DFT results

KLaRu2Se6 (P4/mmm) / MACE-MPA-0 (machine-learned potential) / shear modulus (Hill average) 11.19 GPa / Young's modulus (Hill average) 31.78 GPa / elastic constant C11 77.60 GPa / elastic constant C12 54.96 GPa / elastic constant C13 52.78 GPa / elastic constant C33 139.6 GPa
Hg₃SeTe₃Zn (#123) / MACE-MPA-0 (machine-learned potential) / shear modulus (Hill average) 16.09 GPa / Young's modulus (Hill average) 43.36 GPa / elastic constant C11 76.20 GPa / elastic constant C12 36.69 GPa / elastic constant C13 33.82 GPa / elastic constant C33 67.82 GPa
Ag9In2Sb (P2/m) / MACE-MPA-0 (machine-learned potential) / shear modulus (Hill average) 17.46 GPa / Young's modulus (Hill average) 48.38 GPa / Poisson's ratio (Hill average) 0.386 / longitudinal speed of sound in a polycrystal 3.153 km/s / transverse speed of sound in a polycrystal 1.359 km/s / elastic Debye temperature 170.2 K
Li3Cd (Fm-3m) / PET-OMat-S (machine-learned potential) / shear modulus (Hill average) 7.39 GPa / Young's modulus (Hill average) 19.94 GPa / elastic constant C11 24.64 GPa / elastic constant C12 20.71 GPa / elastic constant C44 16.38 GPa / Poisson's ratio (Hill average) 0.349
InAl2P3 (P3m1) / PET-MAD-S 1.6 (machine-learned potential) / shear modulus (Hill average) 39.50 GPa / Young's modulus (Hill average) 100.7 GPa / elastic constant C11 134.5 GPa / elastic constant C12 47.99 GPa / elastic constant C13 38.94 GPa / elastic constant C33 148.2 GPa
YSc2N3 (P-3m1) / PBEsol (remark: doubtful) / shear modulus (Hill average) 145.4 GPa / Young's modulus (Hill average) 349.1 GPa / elastic constant C11 385.6 GPa / elastic constant C12 99.19 GPa / elastic constant C13 95.52 GPa / elastic constant C33 396.4 GPa
InN₃Sc₂ (#164) / PBEsol / shear modulus (Hill average) 126.0 GPa / Young's modulus (Hill average) 312.2 GPa / elastic constant C11 398.2 GPa / elastic constant C12 109.4 GPa / elastic constant C13 99.32 GPa
BiGa₃PSb (#156) / PET-OMAD-S (machine-learned potential) / shear modulus (Hill average) 24.26 GPa / Young's modulus (Hill average) 62.84 GPa / elastic constant C11 85.57 GPa / elastic constant C12 35.13 GPa / elastic constant C13 29.57 GPa / elastic constant C33 101.5 GPa